rutile polymorph of TiO$_2$, (101) film at -3% biaxial strain, space group P21/c, the ideal rutile cell's axes | PBEsol (remark: not checked against measurements) | a-axis lattice constant: 4.531 Å | length of lattice vector b: 4.455 Å | cell parameter along the c axis: 2.961 Å | cell volume per formula unit: 29.85 Å^3 | maximum lattice angle deviation from 90°: 2.8 degrees
amorphous indium gallium zinc oxide with an atomic ratio of In:Ga:Zn = 5:1:3, In atom (bonded to 6 O; to 5 O without the defect; 2.67 Å from the defect) at interstitial H (charge -1; as a hydroxyl; nearest metals Zn at 2.4 Å, In at 2.6 Å, Zn at 2.6 Å, In at 2.7 Å and Zn at 2.9 Å) | LAK on r2SCAN geometries (remark: such values missed their lab check, which had only other elements; a learned potential made the glass; it may ionize in a larger cell; metals trap two of the electrons, and in HSE06 such forms are almost never as stable as charge +1; includes a lasting rearrangement of the glass; the sign means little, as η is near 1) | ¹¹⁵In quadrupolar coupling constant C_Q: -213 MHz
a-In-Ga-Zn-O (In:Ga:Zn = 5:1:6) containing an F_i defect, at a site where it rests at charge -1 as a fluoride ion, with F bonded to Ga at 2.02 Å, In at 2.32 Å, Zn at 2.46 Å, Fermi level at the conduction band minimum, against ½F2 | HSE06 (relaxed in HSE06) (remark: a learned potential made the glass; not checked against measurements; one site in one model; includes a lasting rearrangement of the glass) | formation energy at charge -1: -3.13 eV
host O atom near the interface of a-Al$_2$O$_3$ on a-InGaZn$_4$O$_7$, 0.1 Å into the amorphous Al2O3 from interface 1, total charge +1, reaction: O-H → H on another O, sought towards the channel's middle | r2SCAN (remark: one path at one site in one model; only H's modes are counted; not checked against measurements) | zero-point energy correction to the forward activation energy, with hydrogen: -0.143 eV | zero-point energy contribution to the forward reaction barrier for deuterium: -0.101 eV | change in reverse barrier height due to zero-point energy, H case: -0.143 eV | change in reverse barrier height due to zero-point energy, D case: -0.101 eV | reaction ZPE change, products minus reactants, with ¹H: 0.000 eV | ZPE correction to the reaction energy (D): 0.000 eV
amorphous indium gallium zinc oxide with an atomic ratio of In:Ga:Zn = 2:2:1, Ga atom (bonded to 4 O; to 5 O without the defect; 2.52 Å from the defect) at interstitial H (charge +1; as a hydroxyl; nearest metals Ga at 2.5 Å, In at 2.7 Å, Ga at 2.8 Å, Zn at 2.8 Å and In at 2.9 Å) | r2SCAN (remark: such values missed their lab check; a learned potential made the glass) | ⁷¹Ga C_Q: 16.1 MHz | quadrupolar asymmetry: 0.85
gas-phase insertion NbH3Cp2 + SiH2 → NbH2(SiH3)Cp2 | ωB97X-D3(BJ) | niobium–hydrogen distance across the broken bond in the product: 3.45 Å | BO_Mayer(Nb–H) of the broken bond in the product: 0.00 | length of the newly formed Nb–Si bond in the product: 2.55 Å | Mayer bond order (MBO) of the newly formed Nb–Si bond in the product: 0.87 | length of the newly formed Si–H bond in the product: 1.50 Å | Mayer bond order (MBO) of the newly formed Si–H bond in the product: 0.94
W-O bond breaking by F⁻(aq) in WO$_3$ modeled as a WO$_2$(OH)-OWO$_2$OH cluster, plus 3 explicit H2O, etchant conc. 1 M, route beginning with attachment of the incoming group to the metal | LC-ωPBE-D3(BJ)/SMD//B3LYP-D4 (remark: this method missed its lab check; the change with temperature is unreliable; the metal has fewer neighbors than in many solids, so may react far more easily than its film; the metal may hold too few waters; ωB97M-V's barriers on metals are below measured ones; forms with a further bridge, which can be much lower, were left out) | log10 of the per-bond transition state theory rate in s⁻¹ at 80 °C in 1 M etchant: 7.1
gaseous CoBr(CO)3⁺, doublet, cation of: bromotricarbonylcobalt | PBE0-D3(BJ)//ωB97X-D3(BJ) (remark: a ground state's spin is unsure) | ΔE$_{elec}$ (quartet − doublet): 0.03 eV
single interstitial Zn atom in a-SiO$_2$, Fermi level at the middle of the band gap | DD-PBE0 on r2SCAN geometries (remark: not checked against measurements; a learned potential made the glass; no lower charge was tried) | thermodynamically stable charge state: 0.00 e
gaseous TiCp2Me2, name: bis(cyclopentadienyl)dimethyltitanium | ωB97M-V without VV10//ωB97X-D3(BJ) | permanent dipole moment (PDM): 1.82 D
ScAl$_7$N$_8$ (Cm), Ta$_{\mathrm{Al}}$, atomically ordered alloy, substitution at the 2a Wyckoff site, 4 neighbouring N atoms, average site–N distance 1.91 Å | HSE06 | highest stable charge state: 2 e
silicon-I, (Ga$_{\mathrm{Si}}$–Zn$_{\mathrm{Si}}$) defect complex, charge 0, spin 1/2, about Cs symmetry, nucleus: Si with 4 Si at 2.36 to 2.37 Å, 3.82 Å from the atom with the most spin, mean of 2 alike | r2SCAN on HSE06 geometries (remark: probably depends on the cell's size; the isotropic part lacks core polarization) | isotropic HFCC of ²⁹Si: -6.77 MHz | ²⁹Si anisotropic hyperfine parameter b (with A∥ = a + 2b): -2.62 MHz
an isolated pair of neutral Fe and Te atoms, lowest electronic state found, positive if the Te end is positive | scalar-relativistic r2SCAN | dipole moment function μ(R) at R = 1.3 Å: -0.07 D | dipole moment function μ(R) at R = 1.4 Å: -0.58 D | dipole moment function μ(R) at R = 1.5 Å: -1.22 D | dipole moment function μ(R) at R = 1.6 Å: -2.00 D | dipole moment function μ(R) at R = 1.8 Å: -2.68 D | dipole moment function μ(R) at R = 2 Å: -3.39 D
dissociation of adsorbed cyclo[C(CHCH$_2$)CHCHCHCHCH] into cyclo[C(CHCH)CHCHCHCHCH]* and H* on Ru(10$\bar{1}$5) | RPBE//rev-vdW-DF2 (remark: not checked against measurements) | reaction energy with each species adsorbed separately: 0.14 eV
isolated neutral Ar–Hg diatomic system, lowest unrestricted SCF solution located | scalar-relativistic r2SCAN | spin-squared expectation value ⟨S²⟩ at 0.7 Å: 0.00 | spin-squared expectation value ⟨S²⟩ at 0.8 Å: 0.00 | spin-squared expectation value ⟨S²⟩ at 0.9 Å: 0.00 | spin-squared expectation value ⟨S²⟩ at 1 Å: 0.00 | spin-squared expectation value ⟨S²⟩ at 1.1 Å: 0.00 | spin-squared expectation value ⟨S²⟩ at 1.2 Å: 0.00
bond scission of adsorbed CCHCHCHCHO that gives CCHCHCHCO* and H* on nickel (111) | optB88-vdW//rev-vdW-DF2 (remark: not checked against measurements) | reaction energy with each species adsorbed separately: -0.20 eV